Calculated properties

formula, symmetry, method, remark, result
Pd6PtCu, Fm-3m, DFT-r2SCAN, the magnetic order is undecided, largest atom-resolved magnetic moment 0.12 μ_B; μ_0M 0.08 T; magnitude of the spin polarization at the Fermi level 6 %; energy of the lowest non-ferromagnetic order relative to the ferromagnetic state 0.0 meV per magnetic atom
RhTi5Sb2, I4/mcm, r2SCAN+rVV10, the magnetic order is undecided, largest atom-resolved magnetic moment 0.46 μ_B; μ_0M 0.00 T; magnitude of the spin polarization at the Fermi level 0.00 %; energy of the lowest non-ferromagnetic order relative to the ferromagnetic state -4 meV per magnetic atom
Fe3Co2Al3, R3m, DFT-r2SCAN, -, largest atom-resolved magnetic moment 2.89 μ_B; μ_0M 0.00 T; magnitude of the spin polarization at the Fermi level 0.00 %; energy of the lowest non-ferromagnetic order relative to the ferromagnetic state -28 meV per magnetic atom
Li2V6O13, C2/m, DFT-r2SCAN, -, largest atom-resolved magnetic moment 1.10 μ_B; μ_0M 0.30 T; magnitude of the spin polarization at the Fermi level 100 %; energy of the lowest non-ferromagnetic order relative to the ferromagnetic state 5 meV per magnetic atom
Ca2CrTaO6, P21/c, r2SCAN+U, -, largest atom-resolved magnetic moment 2.40 μ_B; μ_0M 0.00 T; energy of the lowest non-ferromagnetic order relative to the ferromagnetic state -9 meV per magnetic atom
Ti3NiBi2Pb2O12, P1, r2SCAN+U, -, largest atom-resolved magnetic moment 1.67 μ_B; μ_0M 0.00 T; energy of the lowest non-ferromagnetic order relative to the ferromagnetic state -2 meV per magnetic atom
MnMoV4, P4/mmm, r2SCAN+rVV10, -, largest atom-resolved magnetic moment 1.94 μ_B; μ_0M 0.00 T; magnitude of the spin polarization at the Fermi level 0.00 %
Na3Fe4CrO9, C2/c, r2SCAN+rVV10, -, largest atom-resolved magnetic moment 3.53 μ_B; μ_0M 0.00 T; energy of the lowest non-ferromagnetic order relative to the ferromagnetic state -326 meV per magnetic atom